AgAl6CuNi2 [P3m1], neutral Ni monovacancy (V_Ni) (site 1 of 2), 40-atom cell, from the pure elements by WC (remark: doubtful: it includes the strain energy of another functional's geometry) → formation energy 2.0 eV
Ni2VZn [P4/mmm], (110) surface plane, 3.6 Å film by DFT (LDA) → electronic density of states near the Fermi level (within about 0.2 eV) 1.164 states/eV per atom
Al3CuRu [I4mm], neutral Al-on-Ru antisite defect (Al_Ru), 25-atom cell by DFT-r2SCAN → electronic density of states near the Fermi level (within about 0.4 eV) 0.259 states/eV per atom
Sc3GaAl4N8 [Cm], neutral Sc interstitial, 32-atom cell, from the pure elements by DFT-PBEsol → formation energy 4.5 eV
Br6Cs2Ta [P-3m1] by PET-OMat-S (machine-learned potential) → volume per atom 38 Å3/atom
In2IrSr, film with its surfaces parallel to the (001) planes, about 8 Å thick, with Al for the outermost In by DFT-r2SCAN (remark: doubtful) → workfunction 3.7 eV
BiCa4ITe2 [I4/mmm], (100) surface plane, 12.7 Å film by PET-MAD-S 1.6 (machine-learned potential) → surface formation energy 0.3 J m⁻²
Bi2Mg2NaRb [P4mm], neutral Na monovacancy (V_Na), 24-atom cell by DD-r2SCANH (remark: doubtful) → net spin magnetization integrated over the cell 1 Bohr magnetons
CsLiRbSb [P21/m] by DFT (LDA) (remark: doubtful: it includes the strain energy of another functional's geometry) → alloy formation enthalpy from the Cmcm parent compounds Cs2LiSb and Rb2LiSb -1.49 meV/atom
Ge2HfNbNi [C2/m], Ti dopant on a Hf site (Ti_Hf), 1 in 6 by PET-OMAD-S (machine-learned potential) → substitution energy 0.2 eV
Ag8Al [I4/mmm], (100) surface, 12.8 Å film by AM05 (remark: doubtful) → electronic density of states near the Fermi level (within about 0.2 eV) 0.279 states/eV per atom
BiGa2Sn2 [I4/mmm], (101) surface plane, 11.2 Å film by TM (remark: doubtful: it includes the strain energy of another functional's geometry) → surface formation energy 0.6 J m⁻²